Computed values

When an O atom (of a hydroxyl; neighbours Zn at 1.99 Å (which has 4 O), In at 2.19 Å (4 O); H at 0.968 Å; 0.97 Å from the defect) at interstitial H (charge -1; as a hydroxyl; nearest metals In at 2.6 Å, Zn at 2.6 Å, Ga at 3.0 Å, Ga at 3.0 Å and Ga at 3.1 Å) in amorphous InGaZnO4 with a low mass density of 5.24 g cm⁻³ is calculated with LAK on r²SCAN geometries (remark: such values missed their lab check; a learned potential made the glass; metals trap two of the electrons, and in HSE06 such forms are almost never as stable as charge +1), the NQCC C_Q for ¹⁷O is -6.82 MHz and the asymmetry ηQ of the quadrupole coupling tensor is 0.57.